First-principles data

Q: What does r2SCAN on r2SCAN+rVV10 geometries give for the adsorbed product of the step O-H* + TiCl4 → O-TiCl3* + HCl on dimer-reconstructed Si0.5Ge0.5(100) bearing OH on Si and H on Ge in all dimers, in an alternating left-right pattern along the row (coverage 0.82 per nm²) (remark: one random arrangement of the alloy; the product may have lower forms)?
A: The shift of the vacuum level by the adsorbate (relative to the adsorbate-free surface) is 0.57 eV.

Task: estimate the G0W0@ωB97X-D3(BJ)//ωB97X-D3(BJ) result for gaseous Ta(NtBu)(NH2)2 (name: diamido(tert-butylimido)tantalum) (remark: not checked against measurements).
Answer: binding energy of occupied level 13 (counted from the highest, with levels of like energy grouped) 15.0 eV, binding energy of occupied level 14 (counted from the highest, with levels of like energy grouped) 16.3 eV, binding energy of occupied level 15 (counted from the highest, with levels of like energy grouped) 17.2 eV, binding energy of occupied level 16 (counted from the highest, with levels of like energy grouped) 21.9 eV, binding energy of occupied level 17 (counted from the highest, with levels of like energy grouped) 22.2 eV and binding energy of occupied level 18 (counted from the highest, with levels of like energy grouped) 25.9 eV

Q: What does r2SCAN+rVV10 give for diamond(100)-(2×1), with one H on each dimer atom, after replacing 1.0 H per nm² by F (1.01 nm² cell) (remark: this method missed its lab check on level shifts)?
A: The shift of the vacuum level from the unmodified surface (against the potential deep in the slab) is 0.30 eV.

Task: estimate the r2SCAN result for interfacial Ag in the Rh(111)/Ta-TaN(0001) coincidence interface (Ta-terminated TaN, WC structure type) (one solute atom per 1.00 nm², matched at 16:13 surface cells, rotated by 13.9°, TaN strained by 1.5% and 1.5%) (remark: not checked against measurements; an idealized interface, with no sites tried inside the TaN; the host has moments that may be an artifact; the conductor would break within itself first).
Answer: free-surface segregation energy from a substitutional site in bulk Rh (negative if bound) (solute on the TaN fracture surface) -1.52 eV

Q: What does PBEsol on HSE06 geometries give for an O vacancy (charge +2; at the interface; nearest its centre are O at 1.2 Å, O at 2.2 Å and Hf at 2.2 Å) in a stack of o-Hf0.5Zr0.5O2(100) on a-Al2O3 (remark: atoms' shifts narrowly missed their lab check; one small model of the interface; the alloy is an ordered stand-in)?
A: The initial-state O 1s binding-energy shift caused by the defect (one atom 3.2 Å from the defect's centre) is 0.21 eV, the initial-state O 1s binding-energy shift caused by the defect (one atom 3.3 Å from the defect's centre) is 0.36 eV, the initial-state O 1s binding-energy shift caused by the defect (one atom 3.5 Å from the defect's centre, the 3rd highest in value of 3 sorts there) is 0.17 eV, the initial-state O 1s binding-energy shift caused by the defect (one atom 3.5 Å from the defect's centre, the 2nd highest in value of 3 sorts there) is 0.40 eV and the initial-state O 1s binding-energy shift caused by the defect (one atom 3.5 Å from the defect's centre, the highest in value of 3 sorts there) is 0.46 eV.

Q: What does HSE06 give for Al on Si's site near the interface of SiO2 on the polar faces of 4H-SiC (1.4 Å into the 4H-SiC from interface 2, the C face, (000-1), of 4H-SiC against SiO2, at a site bonded to 4 C) (remark: one site in one model; this method missed its lab check)?
A: The vertical level above valence band of 4H-SiC (charge 0 to -1) is 1.60 eV, the relaxation energy after the vertical transition (charge 0 to -1) is 0.70 eV, the vertical level above valence band of 4H-SiC (charge -1 to 0) is 0.34 eV, the relaxation energy after the vertical transition (charge -1 to 0) is 0.56 eV and the mass-weighted displacement ΔQ between the charge states (0/-1) is 1.1 amu^½ Å.

Task: estimate the TASK result for near-interfacial O_i defect in an a-Hf0.5Zr0.5O2/a-SiO2 stack (1.2 Å into the amorphous Hf0.5Zr0.5O2 from interface 1, bonded to 3 Zr at charge +1, bonded to 3 Zr at charge -2) (remark: one site in one model; a metastable level in HSE06; includes a wider rearrangement of the stack; the defect moves or rebonds away from this site; not converged with the cell's size; the same calculation in HSE06 missed its lab check).
Answer: transition level above valence band of amorphous Hf0.5Zr0.5O2 (0/-1) 1.09 eV

Q: What does HSE06 give for F on O's site next to a vacancy of O in hexagonal La2O3 [P-3m1] (charge -2, spin 3/2, on the O site with 6 La at a mean 2.73 Å and the O site with 4 La at a mean 2.39 Å, about Cs symmetry, nucleus: O with 4 La at 2.30 to 2.43 Å, 2.43 Å from the atom with the most spin, mean of 2 alike) (remark: the ground state is unsure)?
A: The isotropic ¹⁷O hyperfine coupling a is -1.11 MHz, the axial ¹⁷O hyperfine coupling b (A∥ = a + 2b) is 1.04 MHz, the quadrupole coupling eQVzz/h of ¹⁷O is -1.21 MHz, the field-gradient asymmetry η is 0.87, the net spin on the atom (in its Voronoi cell) is 0.124 electrons and the net s spin on the atom (in its PAW sphere) is 0.001 electrons.